Computed values

With HSE, we obtain for Al3AsSe3 (space group No. 8) a theoretical band gap Eg of 1.98 eV. Calculations on AgPt2Te3 (space group No. 164) with r²SCAN yield a formation energy per atom of -0.33 eV atom⁻¹. With r²SCAN, we obtain for lanthanum oxyselenide (space group No. 164) an avg. Bader charge (La) of 2.03 e, an avg. Bader charge (O) of -1.38 e and an avg. Bader charge (Se) of -1.31 e. Calculations on CsYSnBr6 (space group No. 149) with r2SCAN+rVV10 yield a cesium 5p occupation number per atom of 6.0, a band center ε_5p − E_VBM of occupied Cs states of -7.33 eV, an yttrium 4d occupation number per atom of 1.7, a tin 5s occupation number per atom of 2.0, a band center ε_5s − E_VBM of occupied Sn states of -4.65 eV and a tin 5p occupation number per atom of 1.4. With r2SCAN+U, we obtain for CuCoF4 (space group No. 140) an absolute difference between majority- and minority-spin VBM energies of 0.03 eV and a conduction band edge splitting ΔEc between spin channels of 2.46 eV. With r²SCAN, we obtain for Mn5Ge2 (space group No. 72) a manganese 3d occupation number per atom of 5.7, an EF-referenced center of mass of the occupied Mn 3d partial DOS of -3.02 eV, a germanium 4s occupation number per atom of 1.5, an EF-referenced center of mass of the occupied Ge 4s partial DOS of -9.57 eV, a germanium 4p occupation number per atom of 3.6 and an EF-referenced center of mass of the occupied Ge 4p partial DOS of -3.67 eV. Calculations on MnPd14Al (space group P4/mmm) with r²SCAN yield a cell volume per atom of 14.8 A^3/atom. With r²SCAN, we obtain for 2-MnP4 (space group P-1) an avg. Bader charge (Mn) of 0.57 e and an avg. Bader charge (P) of -0.14 e. Calculations on Ba3CaTe4 (space group No. 13) with r2SCAN+rVV10 yield a shear modulus G of 19.8 GPa, a modulus of elasticity in tension of 49.7 GPa, a Poisson ratio of 0.26, a theoretical density of 4.95 g/cc, an inverse volume compressibility of 34.2 GPa and a Ranganathan–Ostoja-Starzewski anisotropy index of 1.3. Calculations on AgPtF6 (space group No. 15) with r²SCAN yield an avg. Bader charge (Ag) of 1.28 e, an avg. Bader charge (Pt) of 2.10 e and an avg. Bader charge (F) of -0.56 e. With r2SCAN+rVV10, we obtain for LaYAsTe (space group No. 160) a g(EF) of 0.41 per eV per atom. Calculations on Cr4InGaC2 (space group No. 187) with r²SCAN yield a shortest Cr–C distance of 2.01 Å, a shortest Cr–Ga distance of 2.70 Å and a shortest Cr–In distance of 2.91 Å. With r2SCAN+rVV10, we obtain for RbZnBrCl2 (space group No. 11) a me* at 7° from the (100) plane normal of 0.40 m_0, an electron effective mass along a direction 7° from [001] of 0.44 m_0 and a me* along b of 0.48 m_0. Calculations on Zr3VS8 (space group R-3m) with r2SCAN+rVV10 yield an avg. Bader charge (Zr) of 2.17 e, an avg. Bader charge (V) of 1.66 e and an avg. Bader charge (S) of -1.02 e. Calculations on HfMnRh6 (space group P4/mmm) with r²SCAN yield a net magnetization of 0.00 μB/atom. Calculations on Ti8AuSn2 (space group No. 12) with r²SCAN yield a shortest Ti–Au distance of 2.73 Å, a Ti–Ti nearest-neighbor distance of 2.73 Å and a shortest Ti–Sn distance of 2.86 Å. With r²SCAN, we obtain for NiCuIn4 (space group No. 140) a shortest Ni–In distance of 2.70 Å and a shortest Cu–In distance of 2.77 Å. With r²SCAN, we obtain for BaBeNpS4 (space group No. 11) a theoretical minimum direct band gap of 0.58 eV and a bandgap calculated with spin–orbit coupling (SOC) of 0.56 eV. Calculations on Ca2MnPt3Si4 (space group No. 115) with r²SCAN yield a manganese 3d occupation number per atom of 5.7, an EF-referenced center of mass of the occupied Mn 3d partial DOS of -2.85 eV, a platinum 5d occupation number per atom of 9.0, an EF-referenced center of mass of the occupied Pt 5d partial DOS of -4.42 eV, a silicon 3p occupation number per atom of 3.2 and an EF-referenced center of mass of the occupied Si 3p partial DOS of -3.71 eV. Calculations on Na2BaFeV2O8 (space group No. 12) with r2SCAN+U yield an electron band mass of 3.70 m_0. Calculations on TlTmSnBr6 (space group No. 149) with r2SCAN+rVV10 shifted to the HSE06 gap yield a long-wavelength limit of the optical refractive index n∞ of 2.04, a high-frequency dielectric constant of 4.18, a refractive index at 589 nm of 2.14, an optical anisotropy Δn in the long-wavelength limit of 0.056, a 589 nm birefringence of 0.067 and an Abbe number Vd of 15. Calculations on Sc3Au4Ga4 (space group No. 71) with r²SCAN yield a Ga–Ga nearest-neighbor distance of 2.48 Å, a shortest Au–Ga distance of 2.53 Å and a shortest Sc–Au distance of 2.94 Å. Calculations on La3Co4P4 (space group No. 71) with r²SCAN yield a free-carrier plasma frequency of 2.40 eV, a r.m.s. Fermi speed of 2.29 ×10⁵ m/s, a ρλ of 21.7 ×10⁻¹⁶ Ω m², a minimum unscreened plasma frequency of 2.22 eV, a maximum plasma frequency of 2.64 eV and a figure of merit ρλ along the optimal transport axis of 19.4 ×10⁻¹⁶ Ω m². With r²SCAN, we obtain for Pd5Au4 (space group C2/m) a 11 component of the elastic stiffness tensor in Voigt notation of 220 GPa, a 12 component of the elastic stiffness tensor in Voigt notation of 160 GPa, a 13 component of the elastic stiffness tensor in Voigt notation of 129 GPa, a 22 component of the elastic stiffness tensor in Voigt notation of 188 GPa, a 23 component of the elastic stiffness tensor in Voigt notation of 165 GPa and a 33 component of the elastic stiffness tensor in Voigt notation of 219 GPa. With r²SCAN, we obtain for ScAuZn2 (space group No. 216) an ε2^inter(3 eV) of 14 and an ε2^inter(5 eV) of 9.5. Calculations on LaPt2P2 (space group No. 129) with r²SCAN yield an average atomic basin volume of lanthanum from Bader analysis of 19.8 Å3, an average atomic basin volume of platinum from Bader analysis of 19.6 Å3 and an average atomic basin volume of phosphorus from Bader analysis of 15.6 Å3. Calculations on potassium hexachloromolybdate(III) (space group No. 14) with r2SCAN+U+rVV10 yield an energy offset ΔE to the next same-spin valence band of 0.00 eV. Calculations on ScP2O7 (space group No. 4) with r²SCAN yield a formation energy per atom of -2.57 eV atom⁻¹. Calculations on BaSr3In3 (space group No. 166) with r²SCAN yield a barium 5p occupation number per atom of 5.9, an EF-referenced center of mass of the occupied Ba 5p partial DOS of -13.87 eV, an indium 5s occupation number per atom of 1.7, an EF-referenced center of mass of the occupied In 5s partial DOS of -4.97 eV, an indium 5p occupation number per atom of 2.9 and an EF-referenced center of mass of the occupied In 5p partial DOS of -0.87 eV. Calculations on Sr3CoN3 (space group No. 176) with r²SCAN yield a DOS effective mass md* of the conduction band of 0.60 m_0, a Nc at room temperature of 1.2e+19 per cm³, an energy offset of the next same-spin conduction band of 0.60 eV, a hole effective mass of 4.1 m_0, a hole density-of-states effective mass of 5.5 m_0 and a 300 K effective density of valence-band states NV of 3.3e+20 per cm³. With r²SCAN, we obtain for Co8Ni (space group I4/mmm) a magnetization of 1.87 T and a P(EF) of -63 %. Calculations on Ca3TmSb3 (space group Cc) with r2SCAN+rVV10 (remark: 4f levels left out) yield an energy above hull (E_hull) of 0.0 meV per atom, a theoretical density of 5.37 g/cc and a DFT+SOC formation energy of -1.270 eV atom⁻¹.